First-principles data

[r2SCAN+rVV10] one Cs atom on free-standing monolayer 1H-MoS2 with two neighbouring S vacancies in the upper face, where it lands from below: Cs Bader charge = 0.90 e, μ_Cs (Hirshfeld) = 0.00 μB, net spin magnetization = 1 μB, nearest-neighbor Cs–S distance = 3.38 Å